DFT results

AlSb (I-4m2), (100) surface, 5.4 Å film by rev-vdW-DF2 → theoretical VBM–CBM gap 0.00 eV; vs observed: bulk AlSb (F-43m): band gap 1.65 eV (indirect)
ordered In0.5Ga0.5AlO3 (R3, #146), neutral missing Al atom (site 1 of 2), pure-element reservoirs, 40-atom supercell by GGA-PBEsol → formation energy E_f 11.81 eV
BiSbSeTe2 (R3m, #160) by PET-OMat-S+D3(BJ) (machine-learned potential) → volume per atom 30.6 Å³/atom
MgPbO3 (R3c, #161) by MACE-MPA-0+D3(BJ) (machine-learned potential) → volume per atom 12.2 Å³/atom
ordered MoSe1.75Te0.25 (P3m1, #156), neutral Te antisite on the Mo site (site 4 of 4), simulation box of 48 atoms by HSE06 (remark: doubtful: the step to a band edge, which was taken from another method's bands, may not hold here) → theoretical energy gap between occupied and unoccupied states 0.000 eV
WMo2S3Se3 (Cm, #8), two-dimensional (2D) nanosheet, number of layers: 2 by optB88-vdW (remark: doubtful) → electron affinity 3.67 eV
ferroelectric orthorhombic HfO2, (100) facet, thickness t = 7.8 Å by GGA-PBEsol → electron affinity 3.28 eV; vs observed: HfO2 (phase not stated): electron affinity 2.5 eV
GaAl5As6 (P3m1, #156), neutral missing Ga atom, pure-element reservoirs, 48-atom supercell by MACE-MPA-0 (machine-learned potential) → formation energy E_f 2.96 eV
NaYAgIn (P4mm), (110) surface, 7.7 Å film by r²SCAN (remark: doubtful: it includes the strain energy of another functional's geometry) → surface energy per unit area 0.72 J/m²
Y2Sc3N5 (Immm, #71) by HSEsol → theoretical largest energy gap near the Fermi level 0.916 eV, theoretical energy gap between occupied and unoccupied states 0.916 eV
ordered GeS0.25Se0.25Te0.5 (Pm, #6), two-dimensional (2D) nanosheet, number of layers: 2 by rev-vdW-DF2 → cleaving energy 0.52 J/m²
wurtzite MgTe, (10-10) facet, thickness t = 7.9 Å by HSE06@PBE → electron affinity 3.05 eV